DFT results

r2SCAN with HSE06 band edges gives Ru on Ba's site in rhombohedral BaTiO3 (R3m) (in the growth that favours it most, with chemical potentials relative to the elements of 0 eV for Ru and -5.1 eV for Ba) (remark: not checked against measurements) a defect formation energy with E_F halfway between the VBM and CBM of 2.31 eV.

r2SCAN+rVV10 with HSE06 band edges gives Auᵢ in wurtzite cadmium(II) sulfide (P6₃mc) (μ_i = μ_i(pure element) for every species) (remark: a lower state may be missing; not checked against measurements) a defect formation energy with E_F halfway between the VBM and CBM of 1.12 eV and a favored charge state for the Fermi level at the gap center of 1 e.

hybrid DFT (HSE06) gives Mgᵢ in Aurivillius-phase SBT (Cmc2₁) (μ_i = μ_i(pure element) for every species) (remark: a lower state may be missing; not checked against measurements) a defect formation energy with E_F halfway between the VBM and CBM of -2.87 eV, a favored charge state for the Fermi level at the gap center of 2 e, a defect formation energy of the +2 charge state for E_F at the valence band edge of -6.63 eV and a defect formation energy of the 0 charge state for E_F at the valence band edge of 0.59 eV.

rev-vdW-DF2 with HSE06 band edges gives Pd(Al) in zinc-blende aluminium phosphide (F4̄3m) (μ_i = μ_i(pure element) for every species) (remark: not checked against measurements) a defect formation energy with E_F halfway between the VBM and CBM of 2.75 eV and a favored charge state for the Fermi level at the gap center of 0.00 e.

hybrid DFT (HSE06) predicts that Niᵢ in zinc-blende ZnS (μ_i = μ_i(pure element) for every species) (remark: a lower state may be missing; a hybrid suits this metal reservoir poorly; not checked against measurements) has a defect formation energy with E_F halfway between the VBM and CBM of 1.37 eV, a favored charge state for the Fermi level at the gap center of 1 e, a defect formation energy of the +2 charge state for E_F at the valence band edge of -0.72 eV, a defect formation energy of the +1 charge state for E_F at the valence band edge of -0.32 eV and a defect formation energy of the 0 charge state for E_F at the valence band edge of 1.95 eV.

r2SCAN+rVV10 with HSE06 band edges predicts that Er(Al) in Al₄Sb₃As (P4̄3m) (ordered alloy, elemental reference states for all atomic chemical potentials) (remark: the guest's 4f shell is frozen; not checked against measurements) has a defect formation energy with E_F halfway between the VBM and CBM of -0.31 eV and a favored charge state for the Fermi level at the gap center of 0.00 e.

r2SCAN with HSE06 band edges gives W(La) in rhombohedral lanthanum aluminum oxide (R3̄c) (under the most favourable growth conditions for the dopant, Δμ_W = 0 eV and Δμ_La = -4.83 eV relative to the elemental phases) (remark: not checked against measurements) a defect formation energy with E_F halfway between the VBM and CBM of 3.29 eV.

rev-vdW-DF2 with HSE06 band edges predicts that Cl(As) in Ga₇AlAs₈ (F4̄3m) (ordered alloy, 16e site, CN = 4 (Ga), mean bond 2.46 Å, μ_i set to the pure elemental phases) (remark: not checked against measurements) has a defect formation energy with E_F halfway between the VBM and CBM of 0.66 eV and a favored charge state for the Fermi level at the gap center of 2 e.

hybrid DFT (HSE06) gives Cu(Al) in luzonite Ga₃AlAs₄ (P4̄3m) (ordered alloy, elemental reference states for all atomic chemical potentials) (remark: not checked against measurements) a defect formation energy with E_F halfway between the VBM and CBM of 1.99 eV, a favored charge state for the Fermi level at the gap center of -2 e, a defect formation energy of the 0 charge state for E_F at the valence band edge of 2.67 eV, a defect formation energy of the -1 charge state for E_F at the valence band edge of 2.94 eV and a defect formation energy of the -2 charge state for E_F at the valence band edge of 3.66 eV.

hybrid DFT (HSE06) gives Ag on Al's site in GaAlSb2 (P-4m2) (an ordered alloy, with the pure elements as reservoirs) (remark: not checked against measurements) a defect formation energy with E_F halfway between the VBM and CBM of 1.76 eV, a favored charge state for the Fermi level at the gap center of -2 e, a defect formation energy of the -1 charge state for E_F at the valence band edge of 2.31 eV and a defect formation energy of the -2 charge state for E_F at the valence band edge of 2.86 eV.

hybrid DFT (HSE06) gives Re(Mg) in MgZn₇Se₈ (F4̄3m) (ordered alloy, elemental reference states for all atomic chemical potentials) (remark: a hybrid suits this metal reservoir poorly; not checked against measurements) a defect formation energy with E_F halfway between the VBM and CBM of 5.12 eV, a favored charge state for the Fermi level at the gap center of 1 e, a defect formation energy of the +3 charge state for E_F at the valence band edge of 3.25 eV, a defect formation energy of the +2 charge state for E_F at the valence band edge of 3.29 eV, a defect formation energy of the +1 charge state for E_F at the valence band edge of 3.87 eV and a defect formation energy of the 0 charge state for E_F at the valence band edge of 5.51 eV.

r2SCAN+rVV10 with HSE06 band edges gives Asᵢ in rhombohedral bismuth triselenide (R3̄m) (μ_i = μ_i(pure element) for every species) (remark: a lower state may be missing; not checked against measurements) a defect formation energy with E_F halfway between the VBM and CBM of 1.28 eV and a favored charge state for the Fermi level at the gap center of 3 e.

rev-vdW-DF2 with HSE06 band edges gives Pdᵢ in cubic aluminium antimonide (μ_i = μ_i(pure element) for every species) (remark: a lower state may be missing; not checked against measurements) a defect formation energy with E_F halfway between the VBM and CBM of 0.26 eV and a favored charge state for the Fermi level at the gap center of 0.00 e.

hybrid DFT (HSE06) predicts that Bi(Ta) in ferroelectric lithium metatantalate (R3c) (μ_i = μ_i(pure element) for every species) (remark: a hybrid suits this metal reservoir poorly; not checked against measurements) has a defect formation energy with E_F halfway between the VBM and CBM of 8.44 eV, a favored charge state for the Fermi level at the gap center of 0.00 e, a defect formation energy of the 0 charge state for E_F at the valence band edge of 8.44 eV and a defect formation energy of the -2 charge state for E_F at the valence band edge of 14.49 eV.

hybrid DFT (HSE06) gives Be(In) in InAlP₂ (P4̄m2) (μ_i = μ_i(pure element) for every species) (remark: not checked against measurements) a defect formation energy with E_F halfway between the VBM and CBM of 0.23 eV, a favored charge state for the Fermi level at the gap center of -1 e and a defect formation energy of the -1 charge state for E_F at the valence band edge of 1.36 eV.

r2SCAN with HSE06 band edges predicts that C(As) in InAl₃As₄ (P4̄3m) (ordered alloy, elemental reference states for all atomic chemical potentials) (remark: not checked against measurements) has a defect formation energy with E_F halfway between the VBM and CBM of 2.13 eV and a favored charge state for the Fermi level at the gap center of -1 e.

hybrid DFT (HSE06) gives B on Si's site in ZrSiO4 (I41/amd) (with the pure elements as reservoirs) (remark: not checked against measurements) a defect formation energy with E_F halfway between the VBM and CBM of 2.38 eV, a favored charge state for the Fermi level at the gap center of -1 e, a defect formation energy of the +2 charge state for E_F at the valence band edge of 3.10 eV, a defect formation energy of the +1 charge state for E_F at the valence band edge of 3.31 eV and a defect formation energy of the -1 charge state for E_F at the valence band edge of 5.61 eV.

r2SCAN with HSE06 band edges predicts that Crᵢ in hafnium zirconate (P2₁) (ordered alloy, elemental reference states for all atomic chemical potentials) (remark: a lower state may be missing; not checked against measurements) has a defect formation energy with E_F halfway between the VBM and CBM of 1.61 eV and a favored charge state for the Fermi level at the gap center of 3 e.

rev-vdW-DF2 with HSE06 band edges gives Br(Te) in zinc-blende ZnTe (μ_i = μ_i(pure element) for every species) (remark: not checked against measurements) a defect formation energy with E_F halfway between the VBM and CBM of 0.30 eV and a favored charge state for the Fermi level at the gap center of 1 e.

rev-vdW-DF2 with HSE06 band edges predicts that H(S) in galena (lead sulphide) (μ_i = μ_i(pure element) for every species) (remark: not checked against measurements) has a defect formation energy with E_F halfway between the VBM and CBM of 2.32 eV and a favored charge state for the Fermi level at the gap center of 1 e.

rev-vdW-DF2 with HSE06 band edges predicts that Ga(Al) in Al₂SbAs (P4̄m2) (ordered alloy, elemental reference states for all atomic chemical potentials) (remark: not checked against measurements) has a defect formation energy with E_F halfway between the VBM and CBM of 0.25 eV and a favored charge state for the Fermi level at the gap center of 0.00 e.

rev-vdW-DF2 with HSE06 band edges gives I(P) in Ga₃AlP₄ (P4̄3m) (ordered alloy, elemental reference states for all atomic chemical potentials) (remark: not converged with the cell's size; not checked against measurements) a defect formation energy with E_F halfway between the VBM and CBM of 2.35 eV and a favored charge state for the Fermi level at the gap center of 2 e.

r2SCAN with HSE06 band edges gives Ir on Al's site in Al8SbAs7 (F-43m) (an ordered alloy, on the 16e site with 3 As + 1 Sb neighbours at a mean 2.49 Å, with the pure elements as reservoirs) (remark: not checked against measurements) a defect formation energy with E_F halfway between the VBM and CBM of 2.69 eV and a favored charge state for the Fermi level at the gap center of 0.00 e.

hybrid DFT (HSE06) gives Be(Zn) in MgZn₃Se₄ (P4̄3m) (ordered alloy, elemental reference states for all atomic chemical potentials) (remark: not checked against measurements) a defect formation energy with E_F halfway between the VBM and CBM of 0.07 eV, a favored charge state for the Fermi level at the gap center of 0.00 e and a defect formation energy of the 0 charge state for E_F at the valence band edge of 0.07 eV.